formula; symmetry; case; functional; remark; result
Ba2CuP2O8; C2/m; temp. 300 K; r2SCAN; -; "frequency ω at which the normalized cumulative κ_L of 100 nm grains reaches 50% 61 1/cm; frequency ω at which the normalized cumulative κ_L of 100 nm grains reaches 90% 204 1/cm"
Au2SeS; Cm; -; r²SCAN+rVV10 and r²SCAN; signs depend on the cell's orientation; "piezoelectric charge coefficient d31 -5.5 pC/N; piezoelectric charge coefficient d32 1.6 pC/N; piezoelectric charge coefficient d33 -1.6 pC/N; piezoelectric charge coefficient d35 -11.1 pC/N"
TaIrBa2O6; Fm-3m; -; r2SCAN; -; static ε_r 19.1
orthorhombic ytterbium fluoride; -; temp. 300 K; r2SCAN; -; "κ_ph ∥ a 5.1 W/(m K); lattice thermal conductivity κ_l in the b direction 4.6 W/(m K); c-axis lattice thermal conductivity 3.0 W/(m K)"
Cd2Na3SbO6; C2/m; -; r2SCAN; -; "maximum phonon frequency 599 1/cm; highest zone-center longitudinal optical phonon frequency 598 1/cm; phonon band centre 295 1/cm; equivalent Debye temperature for the first phonon frequency moment 565 K; widest phononic band gap 10 1/cm; E_ZPE 54.8 meV atom⁻¹"
KMg(NH)(NH2); Pnma; -; r2SCAN; -; "F_vib(50 K) 156 meV atom⁻¹; F_vib(100 K) 154 meV atom⁻¹; F_vib(200 K) 146 meV atom⁻¹; F_vib(298 K) 131 meV atom⁻¹; F_vib(600 K) 55 meV atom⁻¹; F_vib(1000 K) -92 meV atom⁻¹"
tantalum oxynitride; I41md; conduction-band electrons; r²SCAN+SOC; -; "peak relaxation-time-normalized power factor at 300 K 4.3 ×10¹⁰ W/(m K² s); peak relaxation-time-normalized power factor at 600 K 12 ×10¹⁰ W/(m K² s); peak relaxation-time-normalized power factor at 900 K 20 ×10¹⁰ W/(m K² s)"
ZnCr2O4; Fd-3m; -; r²SCAN+U; -; "square root of the per-axis mean-square displacement (MSD) of Zn at 298 K 0.069 Å; square root of the per-axis mean-square displacement (MSD) of Cr at 298 K 0.056 Å; square root of the per-axis mean-square displacement (MSD) of O at 298 K 0.066 Å"